{"compound": "(10-10) 4H hexagonal silver surface", "system": "5.1-Å-thick slab", "method": "EAM (force field)", "surface energy [J/m2]": 0.7, "expt.": "Ag (Fm-3m): mean surface energy 1.1 J/m² (solid-vapour, at the melting point)"}
{"compound": "AuCu5", "space_group": "P2/m", "system": "(001) surface, 6.4 Å film", "method": "PET-MAD-S 1.6 (machine-learned potential)", "surface energy [J/m2]": 1.7}
{"compound": "(001) rocksalt magnesium sulfide surface", "space_group": "Fm-3m", "system": "7.8-Å-thick slab", "method": "DFT-LDA", "remark": "doubtful: it includes the strain energy of another functional's geometry", "surface energy [J/m2]": 0.6}
{"compound": "(11-20) AlInCu2Se4 surface", "space_group": "P-3m1", "system": "7.9-Å-thick slab", "method": "DFT (PBE)", "surface energy [J/m2]": 0.0}
{"compound": "(010) GaPtCa surface", "space_group": "Pnma", "system": "6.6-Å-thick slab", "method": "r²SCAN+rVV10+SOC", "remark": "doubtful: it includes the strain energy of another functional's geometry", "surface energy [J/m2]": 1.3}
{"compound": "(110) CoIn surface", "space_group": "Pm-3m", "system": "17.4-Å-thick slab", "method": "PET-OMat-S (machine-learned potential)", "surface energy [J/m2]": 1.0}
{"compound": "(10-10) w-boron nitride surface", "space_group": "P63mc", "system": "6.6-Å-thick slab", "method": "DFT (PBEsol)", "surface energy [J/m2]": 0.4}
{"compound": "(100) Ni3Cr surface", "space_group": "I4/mmm", "system": "5.2-Å-thick slab", "method": "DFT (PBEsol)", "remark": "not the ground state", "surface energy [J/m2]": 2.9}
{"compound": "In2AsSb", "space_group": "Pmn21", "system": "(100) surface, 4.5 Å film", "method": "DFT (PBE)", "surface energy [J/m2]": 0.3}
{"compound": "(11-20) ordered Ga0.8Al0.2As surface", "space_group": "R3m", "system": "4.1-Å-thick slab", "method": "PET-OMat-S (machine-learned potential)", "surface energy [J/m2]": 0.5}
{"compound": "(10-11) Pt4Os surface", "space_group": "R-3m", "system": "9.5-Å-thick slab", "method": "MACE-MPA-0 (machine-learned potential)", "surface energy [J/m2]": 2.0}
{"compound": "(10-10) wurtzite indium phosphide surface", "space_group": "P63mc", "system": "10.8-Å-thick slab", "method": "PET-OMAD-S+D3(BJ) (machine-learned potential)", "surface energy [J/m2]": 0.9, "expt.": "InP (F-43m): surface energy 0.86 J/m² ((110) face, fracture surface energy)"}